B₄C (space group No. 8), As interstitial (Asᵢ)
functional: DFT-HSE06
minimum As–B interatomic distance in charge state -1: 1.88 Å
minimum As–B interatomic distance in charge state -3: 1.91 Å